Crystal  Symmetry  Case  Functional  Remark  Result
AgBiTe2 (silver bismuth telluride)  No. 166  I_Te, 1 in 14  r²SCAN  doubtful  density of states N(E) averaged over approximately EF ± 0.4 eV 0.231 states/eV per atom
Ca5Ge3H  No. 140  -  r2SCAN+SOC  -  density of states N(E) averaged over approximately EF ± 0.4 eV 0.470 states/eV per atom
LaNbSi3  No. 194  -  r²SCAN  -  density of states N(E) averaged over approximately EF ± 0.4 eV 0.411 states/eV per atom
ordered RuGe0.125Si0.875  No. 123  V_Si^0 (site 3 of 5), 32-atom cell  MS-B86bl  -  density of states N(E) averaged over approximately EF ± 0.4 eV 0.255 states/eV per atom
MgScPd6  No. 123  Mg_Pd^0 (next to 8 Pd and 4 Sc), 32-atom cell  vdW-DF-cx  -  density of states N(E) averaged over approximately EF ± 0.4 eV 0.700 states/eV per atom
Nb2PdS6  No. 12  -  r2SCAN+D3(BJ)  -  density of states N(E) averaged over approximately EF ± 0.4 eV 0.138 states/eV per atom; modulus of rigidity (Hill average) 28.09 GPa; modulus of elasticity (Hill average) 70.55 GPa; ν (Hill average) 0.256
LaRuPd2Al4  No. 166  Al_Ru^0, 32-atom cell  HSE12s  -  density of states N(E) averaged over approximately EF ± 0.4 eV 0.358 states/eV per atom
Ti4CoAg  No. 123  Ag_Co^0, 24-atom cell  r²SCAN  -  density of states N(E) averaged over approximately EF ± 0.4 eV 0.629 states/eV per atom; spin polarization P close to the Fermi level 5.39 %; largest atomic spin magnetic moment 1.366 μ_B
Nb13W3  Amm2  neutral W vacancy (next to 7 Nb and 1 W), 32-atom cell  optPBE-vdW  -  density of states N(E) averaged over approximately EF ± 0.4 eV 1.168 states/eV per atom
HfCuSn  I4/mmm  Sb substituting for Sn, 1 in 10  r²SCAN  -  density of states N(E) averaged over approximately EF ± 0.4 eV 0.321 states/eV per atom
Sn3Si4C3  No. 1  V_C^0 (site 3 of 3), 30-atom cell  SCAN+rVV10  -  density of states N(E) averaged over approximately EF ± 0.4 eV 0.191 states/eV per atom
ZnGa5O8  No. 119  -  PBEsol  -  density of states N(E) averaged over approximately EF ± 0.4 eV 0.080 states/eV per atom
Al4N2PAs  No. 8  -  HSE06  -  density of states N(E) averaged over approximately EF ± 0.4 eV 0.056 states/eV per atom
Zr2CN  No. 156  V_Zr^0 (site 3 of 6), 36-atom cell  LDA  -  density of states N(E) averaged over approximately EF ± 0.4 eV 0.232 states/eV per atom
La3GaO  No. 12  V_La^0 (15-fold site), 30-atom cell  HSE06  -  density of states N(E) averaged over approximately EF ± 0.4 eV 0.677 states/eV per atom
Y4CNSe2  No. 10  Y_i^0, 32-atom cell  r2SCAN+D3(BJ)  -  density of states N(E) averaged over approximately EF ± 0.4 eV 0.282 states/eV per atom
Y3Pt2Au3  No. 157  Gd_Y, 1 in 9  PBEsol  -  density of states N(E) averaged over approximately EF ± 0.4 eV 0.578 states/eV per atom; spin polarization P close to the Fermi level -1.78 %; net spin magnetic moment per cell 7.099 μ_B; largest atomic spin magnetic moment 6.962 μ_B
YRh6Si4  No. 187  V_Si^0 (9-fold site), 33-atom cell  r2SCAN+SOC  -  density of states N(E) averaged over approximately EF ± 0.4 eV 0.450 states/eV per atom
BaYP2O8  P-3m1  -  LDA  -  density of states N(E) averaged over approximately EF ± 0.4 eV 0.755 states/eV per atom
CaYRh4Ge4  No. 123  Sc_Y, 1 in 4  r2SCAN+D3(BJ)-ATM  -  density of states N(E) averaged over approximately EF ± 0.4 eV 0.404 states/eV per atom
TiNi2CuAl2  No. 38  V_Al^0 (next to 4 Al, 2 Cu, 6 Ni and 2 Ti), 24-atom cell  HSE06  -  density of states N(E) averaged over approximately EF ± 0.4 eV 0.417 states/eV per atom
IrIn2O6  No. 58  -  PBEsol  -  density of states N(E) averaged over approximately EF ± 0.4 eV 0.558 states/eV per atom; modulus of rigidity (Hill average) 40.08 GPa; modulus of elasticity (Hill average) 106.5 GPa; ν (Hill average) 0.328; aggregate compressional wave velocity VP 4.651 km s⁻¹; polycrystalline shear wave velocity 2.353 km s⁻¹
Au3Zn13  Amm2  neutral Zn vacancy (site 3 of 7), 32-atom cell  r²SCAN  doubtful  density of states N(E) averaged over approximately EF ± 0.4 eV 0.239 states/eV per atom
IrBiO4  No. 14  -  r²SCAN  -  density of states N(E) averaged over approximately EF ± 0.4 eV 0.538 states/eV per atom